Simulation summary

Compound & Space group & System & experimental value & Functional & Result \\
\hline
ordered Mg0.5Zn0.5Te & P-4m2 & - & - & r2SCAN+rVV10 & density 4.66 g/cm³; energy above competing phases 21 meV/atom; cohesive energy 2.89 eV/atom \\
Ba3Ir2Ga & P21/c & - & - & r²SCAN & density 7.43 g/cm³; energy above competing phases 29 meV/atom; cohesive energy 4.25 eV/atom; states at Fermi level 0.50 per eV per atom \\
Cu2MnSnTe4 & I-42m & - & - & r2SCAN+rVV10 & density 5.83 g/cm³; energy above competing phases 23 meV/atom; cohesive energy 3.40 eV/atom \\
AgAuS2 & C2/m & - & - & r²SCAN & density 7.26 g/cm³; energy above competing phases -3 meV/atom; cohesive energy 3.17 eV/atom \\
Ag2C3S3 & P-1 & - & - & r²SCAN & density 4.13 g/cm³; energy above competing phases 172 meV/atom; cohesive energy 4.56 eV/atom; states at Fermi level 0.08 per eV per atom \\
Gd3YO6 & Ia-3 & - & - & r2SCAN+rVV10 & density 7.08 g/cm³; energy above competing phases 0 meV/atom; cohesive energy 7.24 eV/atom \\
Ni19Ge12 & C2 & - & - & r²SCAN & density 8.63 g/cm³; energy above competing phases 1 meV/atom; cohesive energy 4.62 eV/atom; states at Fermi level 0.57 per eV per atom \\
Cu2ZnSiSe2S2 & C2 & - & - & r²SCAN & density 4.73 g/cm³; energy above competing phases 10 meV/atom; cohesive energy 3.69 eV/atom \\
Cd3PCl3 & P-3m1 & - & Cd3PCl3 (trigonal, P-3): density = 4.4 g/cm³ (powder, measured density) & r2SCAN+rVV10 & density 4.40 g/cm³; energy above competing phases 4 meV/atom; cohesive energy 2.61 eV/atom \\
Tc4Fe3Ga2 & P-1 & nonmagnetic calculation & - & r²SCAN & density 10.04 g/cm³; cohesive energy 4.74 eV/atom; states at Fermi level 1.101 per eV per atom \\
Hg3Tl & Pm-3m & - & - & r²SCAN & density 12.25 g/cm³; energy above competing phases -7 meV/atom; cohesive energy 0.90 eV/atom; states at Fermi level 0.29 per eV per atom \\
BiSbS3 & Pnma & - & - & r2SCAN+rVV10 & density 5.72 g/cm³; energy above competing phases 2 meV/atom; cohesive energy 3.30 eV/atom \\